compound	symmetry	method	bulk elastic modulus [GPa]
Ti2WCu	P4/mmm	DFT-r2SCAN	160